Calculated properties

crystal	symmetry	system	method	remark	result
Na_W in free-standing monolayer 2H-WS2	-	-	HSE06	such sites, shapes and spins missed their lab check	nearest-neighbour Na–S distance in charge state -1 2.59 Å; Bader charge on Na (q = -1) 0.81 e; net spin magnetic moment (q = -2) 1 μB; nearest-neighbour Na–S distance in charge state -2 2.57 Å; Bader charge on Na (q = -2) 0.81 e
3R-MoS2	R3m	Na at the Mo position	DD-RSH-CAM	-	nearest-neighbour Na–S distance, charge state -3 2.56 Å; Na displacement from the ideal lattice site, charge state -3 0.02 Å